DFT results

formula & space group & system & theory & remark & result \\
\hline
vacuum-separated ZrO2 (100) slab containing 6 cation planes and constructed from the nonpolar orthorhombic structure (space group Pbcn) & - & indexed with a = 5.0 Å, b = 5.6 Å, c = 5.2 Å, coverage of 1 HF per 29 Å² on each surface & PBEsol on r2SCAN+rVV10 geometries & not checked against measurements & energy of the uncleaved crystal above the bulk monoclinic phase (space group P21/c) 159.5 meV per cation \\
amorphous indium gallium zinc oxide (In:Ga:Zn = 2:1:3 in atomic ratio) with interstitial hydrogen & - & number of atoms: 162, sample index: 1, Fermi level: CBM, reference: ½H2 & HSE06 (relaxed in HSE06) & a learned potential made the glass; the activation energy is too high, to judge by measurements & E_form,min + E_mig (long-range), charge +1 -0.01 eV \\
AlN (aluminum nitride) & - & yttrium atom occupying an aluminum lattice site adjacent to the hydrogen interstitial, charge +1, Cs symmetry, local vibrational mode: the 3rd highest of 4, a bend or wag of H across its bond to N & r2SCAN & - & harm. freq. 960 cm^-1 \\
the fourth transition state in the aqueous cleavage of the Si-P bond of SiF3-PH2 (a cluster model of phosphorus-doped silicon) by HF2⁻ & - & 3 further explicit waters, etchant at 1 mol/L, associative path; at this point: Si-P breaks & B3LYP-D4/C-PCM & - & Si–P distance to the leaving group 3.571 Å; absolute value of the imaginary frequency 48 cm^-1 \\
GaN (gallium nitride) & - & arsenic atom occupying a nitrogen lattice site adjacent to a phosphorus atom occupying a nitrogen lattice site, charge 0, C1 symmetry, atom: the defect's P, with 4 Ga as neighbours & r2SCAN & - & highest single-atom vibrational wavenumber with all other atoms frozen 454 cm^-1; Einstein-oscillator wavenumber ν̃_E for one atom vibrating along its second-stiffest axis in an otherwise rigid lattice 441 cm^-1; single-atom vibrational frequency in the softest direction with all other atoms frozen 428 cm^-1 \\
IrAl & Pm-3m, No. 221 & vacancy-mediated migration of bismuth, occupying the Al lattice site, associated with a missing Al atom & r2SCAN & this method missed its lab check; the ideal crystal is unstable in this method; an upper bound & E_a for diffusion at constant c_v 1.26 eV \\
amorphous In-Zn-O with In:Zn = 1:2 & - & Zn atom (bonded to 4 O; 3.99 Å from the defect) at an O vacancy with one H 2.6 Å away (charge -1; as H on metal; the missing O was bonded to 2 In and 1 Zn; the metals nearest to the vacant site are Zn at 1.7 Å, In at 1.7 Å, In at 1.9 Å, In at 3.2 Å and Zn at 3.7 Å) & LAK on r2SCAN geometries & such values missed their lab check; a learned potential made the glass; metals trap two of the electrons, and in HSE06 such forms are almost never as stable as charge +1 & ⁶⁷Zn C_Q 18.5 MHz \\
MoTe2 (2H polytype, P63/mmc) containing 4.1×10²⁰ Br atoms per cm³ on 1.56% of its Te lattice sites & - & bulk, neutral dopants in a periodic supercell, pristine r2SCAN+rVV10 lattice constants, 3m site symmetry, SOC neglected & TASK on r2SCAN+rVV10 geometries & not checked against measurements; another form is close in energy, and other methods may prefer it & number of conduction-band electrons per donor 1 \\
a shorted capacitor of polar (Pca21) Hf0.5Zr0.5O2 (111) between Pt(111) electrodes & - & 6 cation planes thick, ordered alloy, fcc Pt strained to fit the film, abrupt single-domain model, polarization counted from cubic fluorite, with La in place of all the outermost cations and 1/2 O removed for each outermost cation at its top interface, polarized toward the top interface & RPBE on r2SCAN+rVV10 geometries & not checked against measurements; an electrode reconstructed & electric field in the film perpendicular to the interfaces (positive in the polarisation direction) 3.5 MV/cm \\
β-Si3N4(0001) with 6.0 Si-H and 6.0 NH per nm² & - & one impact of a neutral 50 eV Ar atom, incident along the normal, on a line that passes 0.10 Å from H 0.6 Å above the top and 0.53 Å from N 0.2 Å below the top, slab at 0 K, depths below the host's highest atom, negative above it & r2SCAN molecular dynamics & one trajectory, not a mean & E_kin of the projectile at 24.1 fs 16.27 eV; E_kin of the projectile at 31.8 fs 11.55 eV; E_kin of the projectile at 97.2 fs 1.68 eV; E_kin of the projectile at 151.9 fs 2.70 eV; E_kin of the projectile at 185.1 fs 2.97 eV; E_kin of the projectile at 232.1 fs 3.31 eV \\
Ni3Sn4 & C2/m, No. 12 & - & r2SCAN + Boltzmann transport & this method missed its lab check & electron MFP at 295 K from the ρλ product and phonon-limited resistivity (ρλ/ρ), xx, along a 10.4 nm; mean free path λ = ρλ/ρ_ph at 295 K, yy component along b 11.2 nm; zz electron mean free path at 295 K, as ρλ over the phonon-limited resistivity 10.4 nm; current-weighted electron mean free path at 295 K, xx, along a 11.6 nm; ⟨λ⟩_yy at 295 K, current-weighted, along the b axis 12.4 nm; ⟨λ⟩_zz at 295 K, current-weighted 11.3 nm \\
surface step HfBr4* + H* → HfBr3* + HBr* on the Hf/N-terminated (100) face of HfN & - & - & RPBE//rev-vdW-DF2 & freeing the products takes more than this barrier; a reactant or product has no intact minimum & energy barrier measured from the isolated adsorbed reactants 3.28 eV \\